Crystal & System & Functional & Remark & Passivation reaction energy (negative if exothermic) exchanging atoms with fcc Al and graphite (Fermi level at mid-gap of 4H-SiC) [eV] \\
\hline
C dangling bond (backed by three C, a C on a Si site of the top layer) with Al in place of the C near the interface of SiO2 on the polar faces of 4H-SiC (model 4) & 1.1 Å into the 4H-SiC from interface 1, the Si face, (0001), of 4H-SiC against SiO2 & HISS & one site in one model; a hybrid's energy for a metal is a doubtful reference; not checked against measurements & -3.71 \\